First-principles data

r2SCAN gives BeHg3SeTe3 (Amm2) a d$_{max}$ from Be to its first coordination shell of 2.574 Å.
HSE06 predicts that Hg2Be3Se3Te2 (Cm) (+2% uniaxial strain along [010]) has a d$_{max}$ from Be to its first coordination shell of 2.486 Å and a mean lateral strain ε$_{lat}$ of -0.510 %.
r2SCAN predicts that Be2HgZnTeSe3 (Cm) (+1.6% biaxial strain in the (001) plane) has a d$_{max}$ from Be to its first coordination shell of 2.509 Å and a strain perpendicular to the (001) plane of -1.381 %.
PBEsol predicts that ZnSn$_{2}$BeTe$_{4}$ (C2/m, no. 12) (-3% (001) biaxial strain) has a d$_{max}$ from Be to its first coordination shell of 2.696 Å and a strain perpendicular to the (001) plane of 2.805 %.